- rearranged form of fluorinated wurtzite ZnO(10-10), with F, after adsorbing 3.0 HF per nm², removal of one surface atom as ZnF2(g), 1.34 nm² cell: rev-vdW-DF2//r²SCAN+rVV10 (remark: not checked against measurements; a rebuilt layer, which a real surface needn't reach; an upper bound) lowest removal energy found among the sites, with any ligands supplied by the surface 2.87 eV
- clean Ni(111) surface after uptake of 14.4 Cl atoms/nm², removal of one surface atom as NiCl2(g), cell area 0.62 nm²: RPBE//r²SCAN+rVV10 (remark: not checked against measurements; a rebuilt layer, which a real surface needn't reach; an upper bound; its electronic state is in doubt) lowest removal energy found among the sites, with any ligands supplied by the surface -0.06 eV
- initially bare α-MoO3(010), after adsorbing 1.5 HF per nm², removal of one surface atom as H2O(g), 1.29 nm² cell: rev-vdW-DF2//r²SCAN+rVV10 (remark: not checked against measurements; an upper bound; the slab may be too thin) lowest removal energy found among the sites, with any ligands supplied by the surface 1.47 eV
- initially bare W(110), after adsorbing 10.6 Cl per nm², removal of one surface atom as WCl5(g), 0.85 nm² cell: rev-vdW-DF2//r²SCAN+rVV10 (remark: not checked against measurements; an upper bound) lowest removal energy found among the sites, with any ligands supplied by the surface 7.57 eV
- Si(100) slab with HF uptake of 5.1 molecules per square nanometre, built from the bare p(2×2) surface with buckled dimers, removal of one surface atom as SiF2(g), cell area 1.18 nm²: RPBE//r²SCAN+rVV10 (remark: not checked against measurements; a rebuilt layer, which a real surface needn't reach; an upper bound) lowest removal energy found among the sites, with any ligands supplied by the surface 1.98 eV
- clean Pt(110) surface after uptake of 4.6 Cl atoms/nm², removal of one surface atom as PtCl4(g), cell area 0.87 nm²: rev-vdW-DF2//r²SCAN+rVV10 (remark: not checked against measurements; an upper bound; its electronic state is in doubt; r2SCAN+rVV10's magnetism here may be an artefact) lowest removal energy found among the sites, with any ligands supplied by the surface 8.16 eV
- HBr/InP(110) (8.2 molecules nm⁻² adsorbed on the clean surface), removal of one surface atom as InBr3(g), cell area 1.47 nm²: RPBE//r²SCAN+rVV10 (remark: not checked against measurements; a rebuilt layer, which a real surface needn't reach; an upper bound) lowest removal energy found among the sites, with any ligands supplied by the surface 1.34 eV
- 4H-SiC(0001), with one H on each top Si atom, after adsorbing 2.0 O per nm², removal of one surface atom as SiO(g), 0.98 nm² cell: HSE06//r²SCAN+rVV10 (remark: not checked against measurements; a rebuilt layer, which a real surface needn't reach; an upper bound; on the hexagonally stacked one of this polytype's two terraces) lowest removal energy found among the sites, with any ligands supplied by the surface 6.91 eV